DFT results

We ran r2SCAN+D3(BJ)-ATM on B substituting for C (next to 5 Al) in Al4Zr2C5 [R-3m] (1 in 15) and found that its energy of substitution is 2.52 eV. We ran r2SCAN+rVV10 on Re substituting for Mn in MnAgIn2Te4 [I-42m] (1 in 4) (remark: doubtful: it includes the strain energy of another functional's geometry) and found that its energy of substitution is 3.50 eV.